formula & case & theory & remark & log10 of the upper limit to the total single-step unimolecular decomposition rate in s⁻¹ at 100 °C \\
\hline
gaseous Al(CH3)Br2 & 10 Pa in a N2 background of 100 Pa & unimolecular rate theory on ωB97M-V//PBE0-D3(BJ) & this method missed its lab check on main-group rates & -31.4 \\